Simulation summary

amorphous oxide of Ga and Zn in the atomic ratio 1:5, Zn atom (bonded to 4 O; 3.57 Å from the defect) at interstitial H (charge -1; as H on metal; nearest metals Zn at 1.7 Å, Zn at 2.0 Å, Zn at 2.2 Å, Zn at 3.0 Å and Ga at 3.2 Å)
functional: HSE06 on r²SCAN geometries
remark: such values missed their lab check; a learned potential made the glass; usually not the lowest form at this charge; the sign means little, as η is near 1
⁶⁷Zn NQCC (C_Q): -14.1 MHz

amorphous InGaZnO_x (In/Ga/Zn molar ratio 3/2/1), Ga atom (bonded to 4 O; 3.86 Å from the defect) at interstitial H (charge -1; as a hydroxyl; nearest metals Zn at 2.6 Å, Ga at 2.6 Å, In at 2.8 Å, Ga at 2.9 Å and Zn at 3.3 Å)
functional: r2SCAN meta-GGA
remark: such values missed their lab check; a learned potential made the glass; metals trap two of the electrons, and in HSE06 such forms are almost never as stable as charge +1; includes a lasting rearrangement of the glass
⁷¹Ga NMR quadrupolar coupling parameter C_Q: 14.1 MHz
quadrupolar asymmetry: 0.62

a-InGaZnO<sub>4</sub> at a low density of 5.24 g/cm³, O atom (bonded to 2 In and 1 Ga; 2.93 Å from the defect) at an O vacancy holding one H (charge -1; as H on metal; the missing O was bonded to 2 Ga and 1 Zn; nearest metals Ga at 1.4 Å, Ga at 1.4 Å, Zn at 1.9 Å, Ga at 3.8 Å and In at 3.8 Å)
functional: HSE06 on r²SCAN geometries
remark: such values missed their lab check; a learned potential made the glass; metals trap two of the electrons, and in HSE06 such forms are almost never as stable as charge +1
¹⁷O quadrupolar coupling constant C_Q: 5.18 MHz

gaseous ZrCl3(O2CH)⁺, doublet, cation of: trichloro(formato)zirconium
functional: ωB97X-D3(BJ)
min. Zr-Cl distance (centre to ligand): 2.261 Å
longest Zr–Cl distance from the central atom to a ligand: 2.426 Å
Zr–O interatomic distance (central atom to ligand): 2.112 Å
minimum Cl-Zr-Cl angle: 65 degrees
θ<sub>max</sub>(Cl–Zr–Cl): 114 degrees
Cl-Zr-O bond angle (min.): 97 degrees

bare Mo(110) surface, reaction AlEt3 → AlEt2* + Et* (AlEt3 = triethylaluminium), slab cell with a surface area of 1.12 nm²
functional: rev-vdW-DF2//r²SCAN+rVV10
remark: not checked against measurements
ΔE, separated reactants → adsorbed products: -2.73 eV

gas-phase reaction Ga(mmp) → Ga + mmp, mmp: 1-methoxy-2-methyl-2-propoxo
functional: ωB97M(2)//PBE0-D3(BJ)
remark: not checked against measurements
bond dissociation energy at 298 K (as an enthalpy): 432.2 kJ mol⁻¹

clean β-Si<sub>3</sub>N<sub>4</sub>(10-10) surface, etch step HF(g) → F (on 1 Si) + H (on 1 N), with the surface's N-Si parted (HF splitting its H-F bond, starting over Si and N), 1.32 nm² slab model
functional: HSE06-D3(BJ)//r²SCAN+rVV10
remark: the product has a lower form
computed bandgap of the thin slab with surface states in the adsorbed-product configuration: 2.67 eV

gaseous Mo(NtBu)2Cl⁻, singlet, anion of: bis(tert-butylimido)chloromolybdenum
functional: ωB97M-V//ωB97X-D3(BJ)
E(triplet) − E(singlet): 0.25 eV